Calculated properties

## GeSi3 (I-42d), (110) surface, 11.6 Å film, hydrogen-capped
TASK results
electron affinity: 3.15 eV

## SiBiTe3, sheet
HISS results
electron affinity: 3.75 eV

## HgIn2PbCl4(010) slab (#12), 10.8 Å thick film
GAM results
electron affinity: 3.21 eV

## SrTeO4(100) slab (#60), 8.4 Å thick film
r²SCAN+D3(BJ)-ATM results
electron affinity: 4.68 eV